Computed values

Zn$_{2}$SSe in #26 by r²SCAN -> lowest zone-centre optic mode frequency (negative when imaginary) 57.55 cm⁻¹, average κ$_{L}$ at room temperature 17.07 W/(m·K), directionally averaged lattice thermal conductivity at room temperature without isotope scattering 17.97 W/(m·K)
Pb$_{4}$S$_{2}$SeTe in #99 by LDA -> lowest zone-centre optic mode frequency (negative when imaginary) -30.87 cm⁻¹
TaNb2CN2 in Cm by PBEsol -> lowest zone-centre optic mode frequency (negative when imaginary) 179.5 cm⁻¹, λ$_{e}$-ph 0.299, average distance an electron travels between collisions at room temperature 6.533 nm
Ba$_{4}$Tl$_{3}$InBi$_{4}$ in #8 by PET-OMat-S (machine-learned potential) -> lowest zone-centre optic mode frequency (negative when imaginary) 29.90 cm⁻¹
FeBiTe in #14 by PBEsol (remark: doubtful: the cells may differ in a second way, such as a distortion that only some of them made, so their differences needn't come from the stated change) -> lowest zone-centre optic mode frequency (negative when imaginary) 64.06 cm⁻¹
Cd$_{2}$AlBiO$_{6}$ in #146 by PBEsol -> lowest zone-centre optic mode frequency (negative when imaginary) 86.98 cm⁻¹
Ga$_{6}$Se$_{5}$S in #156 by r2SCAN+D3(BJ) -> lowest zone-centre optic mode frequency (negative when imaginary) 15.67 cm⁻¹
Hg$_{3}$SeTe$_{2}$ in #119, ε_[100] = -2.25%, uniaxial by Stillinger-Weber (force field) -> lowest zone-centre optic mode frequency (negative when imaginary) 44.62 cm⁻¹
BaAg$_{2}$TiF$_{8}$ in #10, +1.5% (100) biaxial strain, out-of-plane dimension fixed by r²SCAN -> lowest zone-centre optic mode frequency (negative when imaginary) 39.67 cm⁻¹, average ε$_{∞}$ 2.692, n$_{avg}$ (long-wavelength limit, mean over directions) 1.641
Y2O2S in P63/mmc by PBEsol -> lowest zone-centre optic mode frequency (negative when imaginary) 73.83 cm⁻¹, average κ$_{L}$ at room temperature 14.83 W/(m·K), κ$_{L}$ perpendicular to c at room temperature 16.75 W/(m·K), lattice thermal conductivity in the c direction at room temperature 11.01 W/(m·K), directionally averaged lattice thermal conductivity at room temperature without isotope scattering 14.90 W/(m·K)
TaVNbRu in #99 by HSE06 -> lowest zone-centre optic mode frequency (negative when imaginary) 134.7 cm⁻¹
NbNi$_{2}$Cu in #139 by PBEsol -> lowest zone-centre optic mode frequency (negative when imaginary) 165.8 cm⁻¹
CsLiSe in P4/nmm by PBEsol -> lowest zone-centre optic mode frequency (negative when imaginary) 55.42 cm⁻¹, average ε$_{∞}$ 4.603, n$_{avg}$ (long-wavelength limit, mean over directions) 2.146, n$_{e}$ − n$_{o}$ -0.074
BaCu$_{2}$HfS$_{4}$ in #23, ε_[100] = -2.4%, uniaxial by r²SCAN -> lowest zone-centre optic mode frequency (negative when imaginary) 24.30 cm⁻¹, average ε$_{∞}$ 5.939, n$_{avg}$ (long-wavelength limit, mean over directions) 2.437
MgHg3SSe2Te in Cm, +2.4% biaxial strain in the (100) plane, other dimensions held by SevenNet-l3i5+D3(BJ) (machine-learned potential) -> lowest zone-centre optic mode frequency (negative when imaginary) 18.90 cm⁻¹
AlPbTe$_{3}$ in #162 by r2SCAN+rVV10 -> lowest zone-centre optic mode frequency (negative when imaginary) -38.20 cm⁻¹
Pd8TeS in P-4 by r²SCAN -> lowest zone-centre optic mode frequency (negative when imaginary) 61.13 cm⁻¹
InGa$_{2}$N$_{3}$ in #156 by PBEsol -> lowest zone-centre optic mode frequency (negative when imaginary) 54.70 cm⁻¹
Mg5CdS6 in C2/m by PBEsol -> lowest zone-centre optic mode frequency (negative when imaginary) 99.56 cm⁻¹, average κ$_{L}$ at room temperature 4.702 W/(m·K), directionally averaged lattice thermal conductivity at room temperature without isotope scattering 4.758 W/(m·K)
SrInP in #156 by r²SCAN -> lowest zone-centre optic mode frequency (negative when imaginary) 103.8 cm⁻¹, average κ$_{L}$ at room temperature 5.061 W/(m·K), κ$_{L}$ perpendicular to c at room temperature 5.645 W/(m·K), lattice thermal conductivity in the c direction at room temperature 3.893 W/(m·K), directionally averaged lattice thermal conductivity at room temperature without isotope scattering 5.079 W/(m·K)
RbKTl$_{2}$Cu$_{4}$Te$_{4}$ in #12 by SevenNet-l3i5 (machine-learned potential) -> lowest zone-centre optic mode frequency (negative when imaginary) 20.95 cm⁻¹
Zr$_{2}$Ir$_{3}$In$_{2}$ in #166 by PET-OMat-S (machine-learned potential) -> lowest zone-centre optic mode frequency (negative when imaginary) 68.87 cm⁻¹
RbYRuH$_{6}$ in #216, same cell size and shape as KYRuH$_{6}$ by r²SCAN -> lowest zone-centre optic mode frequency (negative when imaginary) 104.5 cm⁻¹, average ε$_{∞}$ 4.998, n$_{avg}$ (long-wavelength limit, mean over directions) 2.236, n$_{e}$ − n$_{o}$ 0.000
Pb$_{3}$Nb$_{2}$O$_{8}$ in #166 by PBEsol -> lowest zone-centre optic mode frequency (negative when imaginary) -48.81 cm⁻¹, average ε$_{∞}$ 5.531, n$_{avg}$ (long-wavelength limit, mean over directions) 2.352, n$_{e}$ − n$_{o}$ 0.064
Zn2AsBr in I-42d by PBEsol -> lowest zone-centre optic mode frequency (negative when imaginary) 41.68 cm⁻¹
Sn3AsO4F3 in R3, on the lattice of Sn3PO4F3 by r²SCAN -> lowest zone-centre optic mode frequency (negative when imaginary) 61.83 cm⁻¹, average ε$_{∞}$ 3.653, n$_{avg}$ (long-wavelength limit, mean over directions) 1.911, n$_{e}$ − n$_{o}$ 0.023
HfNbRuCu in #47 by HSE06 -> lowest zone-centre optic mode frequency (negative when imaginary) -44.29 cm⁻¹
Cd$_{3}$Zn$_{3}$Se$_{2}$Te$_{4}$ in #8 by Stillinger-Weber (force field) -> lowest zone-centre optic mode frequency (negative when imaginary) 51.12 cm⁻¹
Ge$_{4}$Si$_{3}$C in #6 by GFN1-xTB (tight binding) (remark: doubtful: it relaxed to a cell whose proportions differ from the given one's by over 8%) -> lowest zone-centre optic mode frequency (negative when imaginary) 60.10 cm⁻¹
SrCaAgP in #216 by PET-OMAD-S (machine-learned potential) -> lowest zone-centre optic mode frequency (negative when imaginary) 89.15 cm⁻¹
LaYFe$_{2}$Ge$_{2}$Si$_{4}$ in #38, same cell size and shape as LaYRu$_{2}$Ge$_{2}$Si$_{4}$ by PBEsol -> lowest zone-centre optic mode frequency (negative when imaginary) 85.26 cm⁻¹
LiMoOsAl in #216, (001) biaxial strain, ε = -1.2% by HSE06 -> lowest zone-centre optic mode frequency (negative when imaginary) 177.8 cm⁻¹